First-principles data

Within DFT-LDA, GeSiO4 (P-3m1) (remark: doubtful: it includes the strain energy of another functional's geometry) is found to have an enthalpy of formation of -2.3 eV per atom.
Within LAK, the potassium lead bromide K₂PbBr₆ (P4/mnc, No. 128) (remark: doubtful) is found to have a directionally averaged hole effective mass (harmonic mean) of 1.349 m_e.
Within GGA-PBE, intermetallic Fe₃Ni₅ (Pmm2, No. 25) (-0.5% isotropic strain within the (001) plane) is found to have a unit-cell parameter a of 2.496 angstrom, a lattice parameter b of 7.018 angstrom, a lattice constant c of 5.092 angstrom, a mass per unit volume of 8.584 g/cc, a mean NN distance of 2.483 angstrom and a minimum distance from Ni to its nearest neighbors of 2.467 angstrom.
Within SevenNet-0 (machine-learned potential), V2OSeI2 (P4mm) is found to have a softest optical mode frequency at q = 0 (negative if unstable) of -325.7 cm^-1.
Measurements on AlPO4 (berlinite, hexagonal, P3121) find a formation enthalpy of -1734 kJ/mol (298 K). AlPO4 (P21) was studied in GGA-PBEsol, where its enthalpy of formation equals -2.7 eV per atom.
Measurements on InN (wurtzite, P63mc) find a formation enthalpy of -21 kJ/mol (298 K). indium(III) nitride (P6₃/mmc, No. 194) was studied in GGA-PBEsol, where its enthalpy of formation equals 0.3 eV per atom.
Within GGA-PBEsol, intermetallic NiCuAl₂ (P4/mmm, No. 123) (+1% [001] uniaxial strain) is found to have a DOS within ~0.2 eV of E_F of 0.221 states/eV per atom, a mean magnitude of the group velocity on the Fermi surface of 9.227 10⁵ m/s, an E(ε) − E(0) of 0.226 meV atom⁻¹ and a σ_uniaxial (tensile > 0) of 0.605 GPa.
Within HSE06@PBE, Zr₂N₂O (P1, No. 1) (uniaxial ε_[001] = -4.5%, ε_⊥ = 0) is found to have a calculated E_g of 3.2 eV.
YLuSi₂O₇ (C2, No. 5) (at 1.5 GPa) was studied in GGA-PBEsol, where its unit-cell parameter a equals 6.789 angstrom, its lattice parameter b equals 8.848 angstrom, its lattice constant c equals 4.721 angstrom, its mass per unit volume equals 5.168 g/cc, its mean NN distance equals 1.738 angstrom and its minimum distance from O to its nearest neighbors equals 1.629 angstrom.
PbIrPAs (P3m1, No. 156) (+2% biaxial strain in (0001), no Poisson relaxation) was studied in r2SCAN meta-GGA, where its calculated E_g equals 0.0 eV.
the lithium nickel tungsten oxide Li₂NiW₂O₈ (P-1, No. 2) was studied in GGA-PBE, where its net spin moment equals 0.2 μB per atom.
A 2D form of Hf₂PtS₅Se (ε_yy = +2%, other strain components zero, y in-plane and ⊥ shortest lattice vector) was studied in HSE06@PBE, where its calculated minimum direct band gap equals 2.107 eV.
ordered Sn₀.₅Ge₀.₅C₇ (P-4m2, No. 115) (-1% isotropic strain within the (001) plane) was studied in MACE-MPA-0 (machine-learned potential), where its E(ε) − E(0) equals 1.992 meV atom⁻¹ and its mean biaxial stress (tension positive) equals -4.314 GPa.
HfSi5N8 (I-4) was studied in GFN1-xTB (tight binding) (remark: without LO-TO splitting), where its highest-frequency Γ mode without LO–TO splitting equals 855 cm^-1.
Within HSE06@PBE, Cd5ZnSSe5 (Cm) (+2.4% uniaxial strain along [010]) is found to have a calculated minimum direct band gap of 1.426 eV.
ordered Sn₀.₂₅Si₀.₇₅O₂ (Immm, No. 71) was studied in rigid-ion Morse (force field), where its volume per atom equals 9 A^3/atom.
intermetallic PdInAl (F-43m, No. 216) was studied in SCAN, where its DOS within ~0.2 eV of E_F equals 0.355 states/eV per atom and its mean magnitude of the group velocity on the Fermi surface equals 12.05 10⁵ m/s.
Within MACE-MPA-0 (machine-learned potential), PtCo₃SiGe₃ (Pm, No. 6) is found to have a volume per atom of 14 A^3/atom.
the barium zirconium niobium oxide Ba₂ZrNbO₆ (P4/mmm, No. 123) was studied in GGA-PBE, where its DOS within ~0.2 eV of E_F equals 0.216 states/eV per atom.
Within PBE+D3(BJ), ordered Zn₀.₅Hg₀.₅Se (P-6m2, No. 187) is found to have an enthalpy of formation of -0.2 eV per atom.
Within DFT-LDA, indium(II) telluride (R3m, No. 160) (using the InSe cell parameters) (remark: without LO-TO splitting) is found to have a highest-frequency Γ mode without LO–TO splitting of 253 cm^-1.
Within GGA-PBEsol, a 2D form of Re₃S₄Se₂ is found to have an E_vac − E_F of 4.3 eV.
Within PET-OMAD-S (machine-learned potential), epsilon-titanium dihydride (I4/mmm, No. 139) (+0.8% isotropic strain within the (001) plane) (remark: without LO-TO splitting) is found to have a highest-frequency Γ mode without LO–TO splitting of 1345 cm^-1.
ordered MoSe₀.₅Te₁.₅ (P3m1, No. 156) (-2.25% isotropic strain within the (0001) plane) was studied in PBE+D3(BJ), where its calculated minimum direct band gap equals 0.933 eV.